cubic AlCr$_5$S$_8$ in F$\bar{4}$3m
functional: r2SCAN
mean atoms-in-molecules (AIM) charge on Al: 2.33 e
mean atoms-in-molecules (AIM) charge on Cr: 1.34 e
mean atoms-in-molecules (AIM) charge on S: -1.13 e

Ta2Nb5Pd2 in P-1
functional: r2SCAN
mean atoms-in-molecules (AIM) charge on Ta: 0.13 e
mean atoms-in-molecules (AIM) charge on Nb: 0.34 e
mean atoms-in-molecules (AIM) charge on Pd: -0.99 e

monoclinic KLiZnO$_2$ in C2/m
functional: r2SCAN
mean atoms-in-molecules (AIM) charge on K: 0.81 e
mean atoms-in-molecules (AIM) charge on Li: 0.88 e
mean atoms-in-molecules (AIM) charge on Zn: 1.16 e
mean atoms-in-molecules (AIM) charge on O: -1.43 e

orthorhombic BaCu$_2$Si in Cmcm
functional: r2SCAN
mean atoms-in-molecules (AIM) charge on Ba: 1.13 e
mean atoms-in-molecules (AIM) charge on Cu: -0.40 e
mean atoms-in-molecules (AIM) charge on Si: -0.33 e

BaTiNb2O8 in C2/m
functional: r2SCAN
mean atoms-in-molecules (AIM) charge on Ba: 1.69 e
mean atoms-in-molecules (AIM) charge on Ti: 2.42 e
mean atoms-in-molecules (AIM) charge on Nb: 2.70 e
mean atoms-in-molecules (AIM) charge on O: -1.19 e

tetragonal CuPdOSe in P4/nmm
functional: r2SCAN
mean atoms-in-molecules (AIM) charge on Cu: 0.53 e
mean atoms-in-molecules (AIM) charge on Pd: -0.09 e
mean atoms-in-molecules (AIM) charge on O: -1.03 e
mean atoms-in-molecules (AIM) charge on Se: 0.58 e

trigonal KPbNpCl$_6$ in P$\bar{3}$1c
functional: r²SCAN+U
mean atoms-in-molecules (AIM) charge on K: 0.89 e
mean atoms-in-molecules (AIM) charge on Pb: 1.35 e
mean atoms-in-molecules (AIM) charge on Np: 2.11 e
mean atoms-in-molecules (AIM) charge on Cl: -0.72 e

rhombohedral La$_8$P$_3$OSe$_4$ in R$\bar{3}$m
functional: r²SCAN+rVV10
mean atoms-in-molecules (AIM) charge on La: 1.60 e
mean atoms-in-molecules (AIM) charge on P: -1.88 e
mean atoms-in-molecules (AIM) charge on O: -1.49 e
mean atoms-in-molecules (AIM) charge on Se: -1.42 e

monoclinic BaGa$_2$Ge$_2$O$_8$ in P2$_1$/c
functional: r2SCAN
mean atoms-in-molecules (AIM) charge on Ba: 1.70 e
mean atoms-in-molecules (AIM) charge on Ga: 1.97 e
mean atoms-in-molecules (AIM) charge on Ge: 2.48 e
mean atoms-in-molecules (AIM) charge on O: -1.33 e

tetragonal VRuAu in P4/nmm
functional: r2SCAN
mean atoms-in-molecules (AIM) charge on V: 0.82 e
mean atoms-in-molecules (AIM) charge on Ru: -0.62 e
mean atoms-in-molecules (AIM) charge on Au: -0.20 e

monoclinic AgInO(SO$_4$) in C2/c
functional: r2SCAN
mean atoms-in-molecules (AIM) charge on Ag: 0.74 e
mean atoms-in-molecules (AIM) charge on In: 2.04 e
mean atoms-in-molecules (AIM) charge on S: 4.06 e
mean atoms-in-molecules (AIM) charge on O: -1.37 e

orthorhombic NbPdAs$_2$ in Pnma
functional: r2SCAN
mean atoms-in-molecules (AIM) charge on Nb: 1.30 e
mean atoms-in-molecules (AIM) charge on Pd: -0.21 e
mean atoms-in-molecules (AIM) charge on As: -0.55 e